Simulation summary

NbFe0.25Rh0.75P (Pnma), chemically disordered alloy by r²SCAN -> volume 13.8 Å³/atom
Sr3InRhO6 (R-3c), Sn dopant on an In site by r2SCAN with HSE06 band edges -> transition level above valence band (+1/0) 2.29 eV, transition level below conduction band (+1/0) 1.03 eV